beta-gallium oxide, S-Be pair (S_O–Be_Ga), minimum-energy configuration at every charge state by r2SCAN meta-GGA (remark: not checked against measurements) => ε(-/+) − Ev 1.17 eV, linear pressure coefficient of ε(+1/-1) − E_VBM 5 meV/GPa, pressure dependence of the (+1/-1) level depth below EC, d(EC − ET)/dP 40 meV/GPa
monoclinic hafnium oxide, vacancy-C pair (Vac_O–C_O), 4-fold Hf-coordinated O site (mean distance 2.20 Å) and 3-fold Hf-coordinated O site (mean distance 2.08 Å), total magnetic moment 1 μB for q = +3 and 0 μB for q = +2, metastable configuration for q = +3 by HSE06 hybrid DFT (remark: it has rearranged away from the named sites; one charge is never the lowest (negative U)) => ε(2+/3+) − Ev 2.02 eV, Ec − ε(2+/3+) 3.70 eV
Mg3CdTe4 (space group P-43m), Sc on Cd's site, an ordered alloy by DD-RSH-CAM (remark: spin-orbit coupling matters here, and is left out; less sure for a partly filled d or f shell; this method missed its lab check) => ε(0/+) − Ev 2.43 eV, donor ionization energy (0/+) 0.93 eV
β-silicon nitride, Hf-Ge pair (Hf_Si–Ge_Si), overall spin moment 0 μB when the defect charge is 0, 1 μB when it is -1 by r2SCAN meta-GGA (remark: one charge is never the lowest (negative U); the pair isn't bound at some charges; this method missed its lab check) => acceptor ionization energy (-/0) 4.03 eV, Ec − ε(-/0) 0.96 eV